SnSiO4 [Cmmm, no. 65] ((001) plane strained biaxially by -4.5%) was studied in HSE06, where its theoretical minimum direct band gap equals 4.947 eV.